Calculated properties

We ran r²SCAN on Ti3Cu4 [I4/mmm] (-1% biaxial strain in the (001) plane) and found that its strain component in the direction normal to (001) is 1.088 %. When tetragonal InGa2AlP4 [P-42m] (+0.5% biaxial strain parallel to (001)) is calculated with r²SCAN, the strain component in the direction normal to (001) is -0.462 %. We ran r²SCAN on infinite-layer SrCuO2 [P4/mmm] (-1.6% biaxial strain in the (001) plane) and found that its strain component in the direction normal to (001) is 0.885 %. We ran r²SCAN on tetragonal ScAlN2 [I41/amd] (-0.75% biaxial strain parallel to (001)) and found that its strain component in the direction normal to (001) is 0.472 %.